Calculated properties

We ran HSE06 on r2SCAN+rVV10 geometries on Lu/Ta co-doped tetragonal HfO$_{2}$ (P42/nmc) with 12.5% Lu and 12.5% Ta on the cation sites (zero external stress, random alloy modelled by one Hf$_{24}$Lu$_{4}$Ta$_{4}$O$_{64}$ SQS) (remark: not checked against measurements) and found that its energy of the highest filled state with respect to the polar Pca2_1 phase's, with the anions as the alignment reference is -0.10 eV and its CBO with respect to the polar Pca21 phase, aligned at the anions is 0.08 eV.

When Ge–Ge bond cleavage in the SiGe cluster model GeH(GeH$_{3}$)(SiH$_{3}$)-GeH$_{3}$ by OH⁻ in aqueous solution (adduct-free direct pathway, 1 M etchant, 3 added explicit waters) is calculated with ωB97M-V/C-PCM//B3LYP-D4 (remark: this method missed its lab check; the change with temperature is unreliable; ωB97M-V's barriers for Ge and SiGe are far above those from measured etch rates), the log10 of the reaction rate per bond in 1/s from the Eyring equation at 80 °C with 1 M etchant is -4.4.

When ion-pair production in the gas phase (e + ReO$_{2}$Br → ReOBr⁺ + O⁻ + e) is calculated with ωB97M-V//ωB97X-D3(BJ) (remark: not checked against measurements), the E$_{th}$ (thermochemical, 0 K) is 14.08 eV.

We ran LDA on wurtzite ZnO with 50% Mg on the cation sublattice, the Mg atoms filling neighboring basal planes in turn (mechanically free, Zn$_{24}$Mg$_{24}$O$_{48}$ cell, homogeneous polarity inversion along the layered hexagonal pathway) and found that its half the switched polarization along c is 81.6 μC cm⁻².

When a polycrystalline fcc Au interconnect line with a 1 nm nonconducting liner (trench twice as deep as wide, 295 K, diffuse walls, grains as long as the conductor is wide) is calculated with PBEsol + a Boltzmann-Landauer line model (remark: not checked against measurements; some of the line model's inputs missed their lab checks; the grain boundaries' resistance may not be converged; the grain boundaries' resistance may depend on the cell), the per-length wire resistance in a 8 nm wide trench is 1770 Ω/μm, the per-length wire resistance in a 10 nm wide trench is 833 Ω/μm, the per-length wire resistance in a 15 nm wide trench is 234 Ω/μm, the per-length wire resistance in a 20 nm wide trench is 100 Ω/μm, the per-length wire resistance in a 50 nm wide trench is 8.57 Ω/μm and the per-length wire resistance in a 12 nm wide trench is 464 Ω/μm.

We ran r²SCAN on a Zn atom (bonded to 4 O at 1.88 to 2.06 Å) in low-density a-InGaZnO$_{4}$ model with ρ = 5.53 g·cm⁻³ (defect-free quenched configuration #4) (remark: such values missed their lab check; a learned potential made the glass) and found that its ⁶⁷Zn quadrupole coupling constant (C_Q) is -26.4 MHz and its η (EFG) is 0.65.

We ran RPBE on rescaled rev-vdW-DF2 geometries on O substituting for one Si atom at a depth of 3.0 Å in Co/Si-terminated CoSi(100) (optimized geometry has O off its nominal site) (remark: the same calculation in rev-vdW-DF2 missed its lab check on pure metals; the clean slab may be magnetic) and found that its ΔE for host + H$_{2}$O(g) → host with O replacing one Si + H$_{2}$(g) + Si(s) is 3.81 eV.

We ran r2SCAN+rVV10 on the reaction Rh* + 2 HCl(g) + 3 CO(g) → RhCl2(CO)3(g) + H2(g) at the added Rh atom (originally bonded to 3 Rh) on Rh(111) surface with an adatom (1.55 nm² supercell) (remark: not checked against measurements; r2SCAN+rVV10's magnetism here may be an artefact) and found that its overall energy of reaction per atom etched is -2.78 eV.

We ran HSE06-D3(BJ)//r2SCAN+rVV10 on the reaction Si (second layer) + Ge (top layer) → Si (top layer) + Ge (second layer) (direct exchange between the top two layers; the two bonded atoms swap places directly, with no adatom or vacancy to help) on Cl-passivated Ge(001)-(2×1) (2.56 nm² supercell) (remark: not checked against measurements) and found that its reaction energy (ΔE$_{rxn}$) is -0.36 eV.

When layered hexagonal (held flat) GaN with Sc on 25% of the cation sites (clamped to the wurtzite phase's (0001) plane at -2% biaxial strain, one quasi-random Ga36Sc12N48 cell) is calculated with r2SCAN+rVV10 (remark: not checked against measurements), the total energy difference with respect to the wurtzite-phase film is 508.1 meV per formula unit.

When the formation of GeH$_{3}$(OH) and SiH$_{4}$ from H$_{2}$O and SiH$_{3}$(GeH$_{3}$) in aqueous solution (pure water as a continuum only, non-dissociated solutes at 1 mol/L) is calculated with ωB97M-V/C-PCM//B3LYP-D4 (remark: checked against only a few measurements), the Δ$_{r}$G(25 °C) is -10.2 kJ mol⁻¹.

We ran PBEsol + Boltzmann transport with a constant mean free path on ZrNiSi (Pnma) (r2SCAN structure, axes b < a < c) (remark: the same calculation in r2SCAN missed its lab check) and found that its apparent charge-carrier density from the modulus of the mean Hall constant at 295 K is 0.292 ×10²² cm⁻³ and its Hall mobility at 295 K divided by the mean free path in nm is 2.68 cm2/V·s.

When the reaction [C5H7O2]* + Hf(OiPr)4 → OiPr* + [C5H7O2]Hf(OiPr)3 (Hf(OiPr)4 = tetraisopropoxohafnium) at a full inhibitor layer of acetylacetone (enol) (bound by Hacac + NH2* → C5H7O2* + NH3; 3.4 per nm²), less one molecule per cell, on amorphous Si3N4 with 4.3 NH2 and 4.3 NH per nm² (1.16 nm² cell, gas at 10 Pa) is calculated with transition-state theory on HSE06-D3(BJ)//r2SCAN+rVV10 (remark: not checked against measurements; crowded by its periodic images; its edge-sharing tetrahedra may be unusually reactive; one patch of a glass that a learned potential made; the slab has a lower form; with estimated vibrations), the common logarithm of the net per-site reaction rate in s⁻¹ at 150 °C, competition from other reactions ignored is -30.2, the common logarithm of the net per-site reaction rate in s⁻¹ at 250 °C, competition from other reactions ignored is -25.7 and the common logarithm of the net per-site reaction rate in s⁻¹ at 350 °C, competition from other reactions ignored is -22.5.

When the gas-phase reaction TaF4I → TaF4 + I is calculated with a collision-limit estimate on PBE0-D3(BJ) (remark: not checked against measurements), the log₁₀ of the upper-bound high-pressure-limit rate coefficient in s⁻¹ at 200 °C is -12.1, the log₁₀ of the upper-bound high-pressure-limit rate coefficient in s⁻¹ at 300 °C is -7.1 and the log₁₀ of the upper-bound high-pressure-limit rate coefficient in s⁻¹ at 400 °C is -3.6.

We ran HSE06 on the C–vacancy pair in Si (charge -1, spin 1/2, about Cs symmetry, nucleus: Si with 4 Si at 2.36 Å, 3.8 Å from the atom with the most spin) and found that its net spin within the atom's Voronoi cell is 0.037 electrons, its site-projected net spin of s character (PAW sphere) is 0.003 electrons, its integrated p spin density inside the atomic PAW sphere is 0.013 electrons and its integrated d spin density inside the atomic PAW sphere is 0.001 electrons.

We ran LAK ΔSCF on r2SCAN geometries on an O atom (bonded to 2 Hf at 2.01 to 2.10 Å and 1 Ta at 2.38 Å; 1.8 Å from the defect's centre; 2.2 Å into the amorphous HfO2 from the electrode's outer plane) at an O vacancy (3.8 Å into the amorphous HfO2 from the electrode's outer plane) in a stack of a-HfO$_{2}$ between two TaN(001) contacts (4.8 extra O/nm²) (remark: atoms' shifts narrowly missed their lab check; one small model of the interface; the stack has a lower, rebuilt form; the oxide's binding energies are probably too high) and found that its O 1s XPS peak position in binding energy (E$_{F}$ = 0, calibrated to one measured peak) is 531.12 eV.